| Crystal | Functional | Remark | Result |
|---|---|---|---|
| Pnma Ru2Si (001)/R-3m YOF (0001) junction | r2SCAN+rVV10 | this method failed a lab check: work of separation | work of separation 0.470 J m-2 |
| Ge solute in Cu at 650 K | r²SCAN | - | GB segregation free energy -0.386 eV; minimum segregation energy -0.565 eV; misfit volume ΔV 3.68 Å3 |
| Fd-3m ZnGa2O4(100) on Pa-3 PtP2(100) | r2SCAN+rVV10 with HSE06 band edges | - | valence-band offset (ZnGa2O4 minus PtP2) -3.58 eV; conduction-band offset (ZnGa2O4 minus PtP2) -0.919 eV |
| Fm-3m TiN (100)/Pbam PbZrO3 (011) junction, fit 2 | r2SCAN+rVV10 | - | shortest nearest-neighbour distance across the interface 1.88 angstrom; interfacial dipole energy -0.750 eV |
| Pnma GeSe (100)/P4_12_12 TeO2 (100) junction | r2SCAN+rVV10 | - | work of separation 0.607 J m-2; shortest nearest-neighbour distance across the interface 1.90 angstrom; interfacial dipole energy 0.853 eV |
| Fm-3m Ag (111)/P-31m CdAs2O6 (10-10) junction | r2SCAN+rVV10 | this method failed a lab check: work of separation | work of separation 1.01 J m-2 |
| Pnma PtSi (011) on an Ia-3 Y2O3 (110) substrate | r2SCAN+rVV10 with HSE06 band edges | this method failed a lab check: a barrier's change between two metals on one substrate | Schottky barrier height for electrons 1.75 eV; Schottky barrier height for holes 3.93 eV |
| W0.25Mo0.75Se2/GaS heterobilayer | r2SCAN+rVV10 with HSE06 band edges | - | conduction-band offset (W0.25Mo0.75Se2 minus GaS) -0.234 eV |
| a-ZrO2–Sc3Mn interface | r²SCAN | a learned potential made the glass; this method failed a lab check: effective work function on HfO₂ | Φm,eff 3.58 eV |
| Im-3m Nb (110)/P-4m2 AlGaAs2 (100) [zincblende (110)] junction | r2SCAN+rVV10 | - | shortest nearest-neighbour distance across the interface 2.50 angstrom; interfacial dipole energy 0.353 eV |
| Pm-3m MgPd (110)/Pnma Pd3B (001) junction | r2SCAN+rVV10 | - | work of separation 2.98 J m-2; shortest nearest-neighbour distance across the interface 2.10 angstrom; work function of MgPd minus that of Pd3B -0.791 eV |
| P4/nmm BaZrN2 (001) on a Fd-3m CoAl2O4 (100) substrate | r2SCAN+rVV10 with HSE06 band edges | - | valence-band offset (BaZrN2 minus CoAl2O4) 2.10 eV; conduction-band offset (BaZrN2 minus CoAl2O4) -1.00 eV |
| InSe on MgPSe3 | r2SCAN+rVV10 with HSE06 band edges | - | conduction-band offset (InSe minus MgPSe3) -0.505 eV |
| ZnS–Mg0.375Zn0.625S heterointerface grown on ZnS(001) | HSE06 with spin–orbit coupling | - | conduction-band offset (Mg0.375Zn0.625S minus ZnS) 0.0250 eV; valence-band offset (ZnS minus Mg0.375Zn0.625S) 0.292 eV; calculated Eg(ZnS) 3.39 eV; calculated Eg(Zn0.625Mg0.375S) 3.70 eV |
| In0.1875Al0.375Ga0.4375N–GaN heterointerface grown on GaN(0001) | HSE06 with spin–orbit coupling | this method failed a lab check: barrier for holes | valence-band offset (In0.1875Al0.375Ga0.4375N minus GaN) -0.0753 eV |
| P3121 Te(10-10) on P4/nmm TmOI(001) | r2SCAN+rVV10 | - | work of separation 0.200 J m-2; shortest nearest-neighbour distance across the interface 3.81 angstrom; interfacial dipole energy 0.0957 eV |